DFT results

Compound & Symmetry & Case & Theory & Remark & Result & measured \\
\hline
La$_{2}$Pd$_{2}$In & P4/mbm & - & OFR2 & doubtful & density of states within about 0.2 eV of the Fermi energy 0.577 states/eV per atom & - \\
rock-salt tantalum carbide & - & -0.8% strain applied along the [110] axis & BLYP & - & density of states within about 0.2 eV of the Fermi energy 0.333 states/eV per atom; mean Fermi velocity ⟨v$_{F}$⟩ 9.114 10⁵ m/s; energy difference ΔE with respect to the unstrained lattice 1.148 meV per atom; applied uniaxial stress (σ > 0 for tension) -3.922 GPa & - \\
TlAu$_{2}$BiCl$_{6}$ & R$\bar{3}$ & - & r2SCAN meta-GGA & - & ρ 5.559 g/cm^3; average nearest-neighbor distance ⟨d$_{NN}$⟩ 2.551 Å; cell parameter a 7.317 Å & - \\
LaCuPb & P6$_{3}$mc & (10$\bar{1}$0) in-plane biaxial strain of +1.5% & HSE06 hybrid DFT & - & density of states within about 0.2 eV of the Fermi energy 0.147 states/eV per atom; energy difference ΔE with respect to the unstrained lattice 3.933 meV per atom; mean biaxial stress (tension positive) 1.613 GPa & - \\
Mg$_{4}$Zn$_{2}$Se$_{5}$Te & P3m1 & - & PET-MAD-S 1.6 (machine-learned potential) & - & K$_{0}$ 48 GPa & - \\
AgCuCdSiS$_{4}$ & I$\bar{4}$ & - & r2SCAN meta-GGA & - & m$_{e}$* 0.21 m₀ & - \\
In$_{5}$BiSe$_{4}$ & Immm & - & PET-OMat-S (machine-learned potential) & - & K$_{0}$ 42 GPa & - \\
Y$_{6}$As$_{2}$SbBi$_{3}$ & C2/m & at 2 GPa & r2SCAN meta-GGA & - & maximum distance from Sb to its first-shell neighbors 3.062 Å; change in cell volume -2.881 % & - \\
selenium & Pm$\bar{3}$m & - & GGA-PBEsol & - & ρ 6.064 g/cm^3; average nearest-neighbor distance ⟨d$_{NN}$⟩ 2.786 Å; cell parameter a 2.786 Å; mean distance between the selenium site and the 6 closest atoms 2.786 Å & Se (phase not stated): density 4.81 g/cm³ (printed as specific gravity) \\
Sr$_{2}$Cu$_{3}$O$_{5}$ & Immm & applied [010]–[001] shear of +1.5% & PET-OMat-S (machine-learned potential) & - & energy difference ΔE with respect to the unstrained lattice 0.704 meV per atom; shear stress component 1.158 GPa & - \\
La$_{4}$In$_{5}$S$_{13}$ & Pbam & - & SevenNet-0 (machine-learned potential) & - & K$_{0}$ 59 GPa & - \\
SrWNiAs$_{2}$ & I$\bar{4}$m2 & - & HSE06 hybrid DFT & - & density of states within about 0.2 eV of the Fermi energy 0.564 states/eV per atom & - \\
MgGe$_{2}$O$_{5}$ & P$\bar{1}$ & - & GGA-PBEsol & - & m$_{e}$* 0.31 m₀ & - \\
GeSb$_{2}$SeTe$_{3}$ & Pm & (001) in-plane biaxial strain of -1% & rev-vdW-DF2 & - & maximum distance from Sb to its first-shell neighbors 3.178 Å; strain component in the direction normal to (001) 1.161 % & - \\
MnGe$_{4}$Te$_{5}$ & I4 & - & DFT-LDA & not the ground state & maximum local spin moment 3.958 μ_B & - \\
Pt$_{2}$Ni$_{3}$TiAl$_{6}$ & Amm2 & - & PET-OMat-S (machine-learned potential) & - & K$_{0}$ 149 GPa & - \\